First-principles data

crystal, case, method, remark, result
isolated slab with 6 metal-atom layers built from bulk ferroelectric Pca21 ZrO2 in the (100) orientation, "polar axis c, 1×2 cell, bare, doped with 1 N for O and 1 F for O per 51 Å² cell, dopants in the middle layers", one-shot HSE06 on r2SCAN+rVV10 orbitals and geometries, not checked against measurements; the doped film is only metastable; the k-mesh can miss a band edge, ionisation energy (face with the higher vacuum level) 8.22 eV; ionisation energy (face with the lower vacuum level) 8.08 eV; electron affinity (face with the higher vacuum level) 3.27 eV; electron affinity (face with the lower vacuum level) 3.12 eV; calculated band gap (counting any surface states) 5.0 eV
"m-Hf0.5Zr0.5O2 (001) slab in vacuum (P21/c, 6 cation layers)", "Hf and Zr in alternate planes, 2×1 cell, bare, doped with 1 La for Hf and 1 F for O per 53 Å² cell, dopants in the second cation layer at the face with the lower vacuum level before doping", r2SCAN+rVV10, not checked against measurements; the k-mesh can miss a band edge, ionisation energy (face with the higher vacuum level before doping) 7.95 eV; ionisation energy (face with the lower vacuum level before doping) 8.06 eV; electron affinity (face with the higher vacuum level before doping) 3.71 eV; electron affinity (face with the lower vacuum level before doping) 3.82 eV; calculated band gap (counting any surface states) 4.2 eV